r2SCAN + spin-orbit coupling run on BiGaRh2S6 [P2_1/m] (remark: The undoped crystal's own electrons and holes change the coefficient by 10 μV/K or more up to 10¹⁸ per cm³ at 600 K and up to 10¹⁹ at 900 K, and the second set's often at heavier doping and lower temperature too. Those values hang on the gap, and on giving electrons and holes the same relaxation time. r2SCAN usually makes a gap too narrow. HSE06 gives these bands a gap of 1.55 eV) finished: intrinsic carrier concentration at 600 K = 8.8e+16 per cm³, intrinsic carrier concentration at 900 K = 2.4e+18 per cm³
r2SCAN + spin-orbit coupling run on Ba2NF [R-3m] (remark: The undoped crystal's own electrons and holes change the coefficient by 10 μV/K or more up to 10¹⁹ per cm³ at 900 K, and the second set's often at heavier doping and lower temperature too. Those values, of which some even have their sign reversed, hang on the gap, and on giving electrons and holes the same relaxation time. r2SCAN usually makes a gap too narrow. HSE06 gives these bands a gap of 1.89 eV) finished: intrinsic carrier concentration at 900 K = 4.7e+17 per cm³
HSE06 + spin-orbit coupling run on AgGaSnTe4 [I-4] finished: intrinsic carrier concentration at 600 K = 1.8e+15 per cm³, intrinsic carrier concentration at 900 K = 1e+17 per cm³
r2SCAN + spin-orbit coupling run on Cs2In3 [I4/mmm] (remark: The undoped crystal's own electrons and holes change the coefficient by 10 μV/K or more up to 10²⁰ per cm³ at 300 K, up to 10²⁰ at 600 K and up to 10²⁰ at 900 K, and the second set's often at heavier doping and lower temperature too. Those values, of which some even have their sign reversed, hang on the gap, and on giving electrons and holes the same relaxation time. r2SCAN can close a real gap. HSE06 gives these bands a gap of 0.16 eV) finished: intrinsic carrier concentration at 300 K = 1e+19 per cm³, intrinsic carrier concentration at 600 K = 2.9e+19 per cm³, intrinsic carrier concentration at 900 K = 5.7e+19 per cm³
HSE06 + spin-orbit coupling run on TiRuRhAl [F-43m] finished: intrinsic carrier concentration at 300 K = 5.5e+15 per cm³, intrinsic carrier concentration at 600 K = 1.3e+18 per cm³, intrinsic carrier concentration at 900 K = 1.1e+19 per cm³
r2SCAN + spin-orbit coupling run on Ca3BiSb [Pmmn] (remark: The undoped crystal's own electrons and holes change the coefficient by 10 μV/K or more up to 10¹⁸ per cm³ at 600 K and up to 10¹⁹ at 900 K, and the second set's often at heavier doping and lower temperature too. Those values hang on the gap, and on giving electrons and holes the same relaxation time. r2SCAN usually makes a gap too narrow. HSE06 gives these bands a gap of 0.82 eV) finished: intrinsic carrier concentration at 600 K = 1.1e+17 per cm³, intrinsic carrier concentration at 900 K = 2e+18 per cm³
HSE06 + spin-orbit coupling run on Sb4SiTe7 [P-3m1] finished: intrinsic carrier concentration at 300 K = 1.8e+17 per cm³, intrinsic carrier concentration at 600 K = 2.8e+18 per cm³, intrinsic carrier concentration at 900 K = 1.4e+19 per cm³
HSE06 + spin-orbit coupling run on ThAl4C4 [I4/m] finished: intrinsic carrier concentration at 300 K = 3e+16 per cm³, intrinsic carrier concentration at 600 K = 3.2e+18 per cm³, intrinsic carrier concentration at 900 K = 2e+19 per cm³
r2SCAN + spin-orbit coupling run on SmRh3C [Pm-3m] (remark: The undoped crystal's own electrons and holes change the coefficient by 10 μV/K or more up to 10²⁰ per cm³ at 300 K, up to 10²¹ at 600 K and up to 10²¹ at 900 K, and the second set's often at heavier doping and lower temperature too. Those values, of which some even have their sign reversed, hang on the overlap, and on giving electrons and holes the same relaxation time. r2SCAN can close a real gap. In the DFT code and without spin-orbit coupling, HSE06 gives these bands no gap) finished: intrinsic carrier concentration at 300 K = 1.1e+21 per cm³, intrinsic carrier concentration at 600 K = 1.1e+21 per cm³, intrinsic carrier concentration at 900 K = 1.2e+21 per cm³
r2SCAN + spin-orbit coupling run on BaAg2SnTeS3 [P1] (remark: The undoped crystal's own electrons and holes change the coefficient by 10 μV/K or more up to 10¹⁸ per cm³ at 900 K, and the second set's often at heavier doping and lower temperature too. Those values hang on the gap, and on giving electrons and holes the same relaxation time. r2SCAN usually makes a gap too narrow. HSE06 gives these bands a gap of 1.31 eV) finished: intrinsic carrier concentration at 600 K = 8.8e+15 per cm³, intrinsic carrier concentration at 900 K = 3.4e+17 per cm³
r2SCAN + spin-orbit coupling run on CaAu2SnS4 [I222] finished: intrinsic carrier concentration at 900 K = 1.4e+16 per cm³
r2SCAN + spin-orbit coupling run on AgAuF6 [R-3] (remark: The undoped crystal's own electrons and holes change the coefficient by 10 μV/K or more up to 10¹⁸ per cm³ at 600 K and up to 10¹⁹ at 900 K, and the second set's often at heavier doping and lower temperature too. Those values hang on the gap, and on giving electrons and holes the same relaxation time. r2SCAN usually makes a gap too narrow. HSE06 gives these bands a gap of 1.39 eV) finished: intrinsic carrier concentration at 600 K = 3.2e+17 per cm³, intrinsic carrier concentration at 900 K = 7.7e+18 per cm³
r2SCAN + spin-orbit coupling run on Ag2GeO3 [Cmc21] (remark: The undoped crystal's own electrons and holes change the coefficient by 10 μV/K or more up to 10¹⁸ per cm³ at 300 K, up to 10²⁰ at 600 K and up to 10²⁰ at 900 K, and the second set's often at heavier doping and lower temperature too. Those values, of which some even have their sign reversed, hang on the gap, and on giving electrons and holes the same relaxation time. r2SCAN usually makes a gap too narrow. HSE06 gives these bands a gap of 1.18 eV) finished: intrinsic carrier concentration at 300 K = 2.8e+17 per cm³, intrinsic carrier concentration at 600 K = 8.1e+18 per cm³, intrinsic carrier concentration at 900 K = 3.3e+19 per cm³
r2SCAN + spin-orbit coupling run on BaAuP [P6_3/mmc] (remark: The undoped crystal's own electrons and holes change the coefficient by 10 μV/K or more up to 10²⁰ per cm³ at 300 K, up to 10²⁰ at 600 K and up to 10²⁰ at 900 K, and the second set's often at heavier doping and lower temperature too. Those values, of which some even have their sign reversed, hang on the overlap, and on giving electrons and holes the same relaxation time. r2SCAN can close a real gap) finished: intrinsic carrier concentration at 300 K = 1.4e+20 per cm³, intrinsic carrier concentration at 600 K = 1.7e+20 per cm³, intrinsic carrier concentration at 900 K = 2.2e+20 per cm³
r2SCAN + spin-orbit coupling run on ZrSe2S [P2_1/m] (remark: The undoped crystal's own electrons and holes change the coefficient by 10 μV/K or more up to 10¹⁸ per cm³ at 600 K and up to 10¹⁹ at 900 K, and the second set's often at heavier doping and lower temperature too. Those values, of which some even have their sign reversed, hang on the gap, and on giving electrons and holes the same relaxation time. r2SCAN usually makes a gap too narrow. HSE06 gives these bands a gap of 1.25 eV) finished: intrinsic carrier concentration at 600 K = 1.4e+17 per cm³, intrinsic carrier concentration at 900 K = 3e+18 per cm³
HSE06 + spin-orbit coupling run on YMoB4 [Pbam] finished: intrinsic carrier concentration at 300 K = 1.4e+15 per cm³, intrinsic carrier concentration at 600 K = 9e+17 per cm³, intrinsic carrier concentration at 900 K = 1.1e+19 per cm³
HSE06 + spin-orbit coupling run on CdZnSi2As4 [I-4] finished: intrinsic carrier concentration at 900 K = 1.3e+15 per cm³
r2SCAN + spin-orbit coupling run on MgHg2CdTe4 [I-42m] (remark: The undoped crystal's own electrons and holes change the coefficient by 10 μV/K or more up to 10¹⁸ per cm³ at 600 K and up to 10¹⁹ at 900 K, and the second set's often at heavier doping and lower temperature too. Those values, of which some even have their sign reversed, hang on the gap, and on giving electrons and holes the same relaxation time. r2SCAN usually makes a gap too narrow. HSE06 gives these bands a gap of 0.85 eV) finished: intrinsic carrier concentration at 300 K = 1.3e+14 per cm³, intrinsic carrier concentration at 600 K = 6.2e+16 per cm³, intrinsic carrier concentration at 900 K = 6.6e+17 per cm³
HSE06 + spin-orbit coupling run on BaNi2S4 [P2_1/m] finished: intrinsic carrier concentration at 900 K = 1.7e+15 per cm³
HSE06 + spin-orbit coupling run on LiZnSb [F-43m] finished: intrinsic carrier concentration at 600 K = 4.3e+14 per cm³, intrinsic carrier concentration at 900 K = 4.1e+16 per cm³
r2SCAN + spin-orbit coupling run on AuAlTe [C2/m] (remark: The undoped crystal's own electrons and holes change the coefficient by 10 μV/K or more up to 10²⁰ per cm³ at 300 K, up to 10²⁰ at 600 K and up to 10²⁰ at 900 K, and the second set's often at heavier doping and lower temperature too. Those values, of which some even have their sign reversed, hang on the overlap, and on giving electrons and holes the same relaxation time. r2SCAN can close a real gap. HSE06 gives these bands no gap) finished: intrinsic carrier concentration at 300 K = 2.3e+20 per cm³, intrinsic carrier concentration at 600 K = 2.5e+20 per cm³, intrinsic carrier concentration at 900 K = 3e+20 per cm³
r2SCAN + spin-orbit coupling run on PdTeI2 [P-1] (remark: The undoped crystal's own electrons and holes change the coefficient by 10 μV/K or more up to 10¹⁸ per cm³ at 300 K, up to 10²⁰ at 600 K and up to 10²⁰ at 900 K, and the second set's often at heavier doping and lower temperature too. Those values, of which some even have their sign reversed, hang on the gap, and on giving electrons and holes the same relaxation time. r2SCAN usually makes a gap too narrow. HSE06 gives these bands a gap of 0.49 eV) finished: intrinsic carrier concentration at 300 K = 5.8e+17 per cm³, intrinsic carrier concentration at 600 K = 1.1e+19 per cm³, intrinsic carrier concentration at 900 K = 4.2e+19 per cm³
r2SCAN + spin-orbit coupling run on In4Sb2S9 [P-3c1] (remark: The undoped crystal's own electrons and holes change the coefficient by 10 μV/K or more up to 10¹⁸ per cm³ at 900 K, and the second set's often at heavier doping and lower temperature too. Those values hang on the gap, and on giving electrons and holes the same relaxation time. r2SCAN usually makes a gap too narrow. HSE06 gives these bands a gap of 1.43 eV) finished: intrinsic carrier concentration at 600 K = 7.7e+15 per cm³, intrinsic carrier concentration at 900 K = 5e+17 per cm³
HSE06 + spin-orbit coupling run on CuMgInTe3 [Cm] finished: intrinsic carrier concentration at 600 K = 8.7e+13 per cm³, intrinsic carrier concentration at 900 K = 1.3e+16 per cm³